| crystal | case | method | remark | binding energy (positive if bound) relative to interstitial H 8.3 Å into the Si0.75Ge0.25 (Fermi level at the VBM of Si0.75Ge0.25) [eV] | binding energy (positive if bound) relative to interstitial H 8.3 Å into the Si0.75Ge0.25 (Fermi level at mid-gap of Si0.75Ge0.25) [eV] | binding energy (positive if bound) relative to interstitial H 8.3 Å into the Si0.75Ge0.25 (Fermi level at the CBM of Si0.75Ge0.25) [eV] |
|---|---|---|---|---|---|---|
| Si dangling bond (backed by two Si and one O) with added H near the interface of SiO2 on Si0.75Ge0.25(001) strained to Si | at a depth of 0.8 Å in the Si$_{0.75}$Ge$_{0.25}$ from interface 2 | HSE | one site in one model; a lower structure may be missing; this method missed its lab check | 1.86 | 2.62 | 2.17 |